Simulation summary

Q: What does LAK on r2SCAN geometries give for an O atom (bonded to 1 In and 3 Zn; 2.80 Å from the defect) at interstitial H (charge +1; as a hydroxyl; nearest metals Zn at 2.3 Å, Zn at 2.4 Å, In at 2.7 Å, Zn at 2.9 Å and Zn at 3.2 Å) in amorphous In-Zn oxide (In:Zn = 1:3) (remark: such values missed their lab check; a learned potential made the glass; includes a lasting rearrangement of the glass)?
A: The quadrupole coupling C_Q of ¹⁷O is 2.17 MHz.